First-principles data

formula  case  method  remark  average reaction energy from zero to this coverage [eV]
initially bare anatase TiO2(101), after replacing 1.7 O per nm² by S  reaction O(surface) + 1/2 S2(g) → S(surface) + 1/2 O2(g), 1.16 nm² cell  RPBE//r2SCAN+rVV10  not checked against measurements  1.98
bare NiAl(110) following iodine adsorption, 13.0 × 10¹⁴ cm⁻² I added  reaction HI(g) → I(surface) + 1/2 H2(g), 0.92 nm² cell  r2SCAN+rVV10  this method missed its lab check; a rebuilt layer, which a real surface needn't reach  -0.89